First-principles data

tBuNH2 adsorbed on amorphous SiO2 with 4.1 OH per nm², undissociated, 0.69 molecules/nm² by rev-vdW-DF2//r2SCAN+rVV10 (remark: the same calculation in r2SCAN+rVV10 missed its lab check; one small patch, and a learned potential made the glass; the surface is metastable, as it has a lower form; at best metastable, as a reacted form is lower in r2SCAN+rVV10) → adsorption energy (negative if bound) -1.22 eV
Al(CH3)3 adsorbate on the Al termination of θ-CuAl2(001) with an existing adlayer of 6.8 CH3 per nm², in-plane cell area 1.46 nm² by rev-vdW-DF2 (remark: this method missed its lab check on clean surfaces; the surface itself rearranges) → adsorption energy (negative if bound) -0.50 eV